Calculated properties

reaction Ir(MeCp)(cod)* → Ir(MeCp)* + cod* on Ir(111) precovered with 5.6 CO per nm², 1.61 nm² cell, cod: 1,5-cyclooctadiene by RPBE//rev-vdW-DF2 (remark: a lower path, on which other bonds change too, may exist; DFT didn't follow the whole path) => apparent activation energy relative to the gas-phase reactant 3.46 eV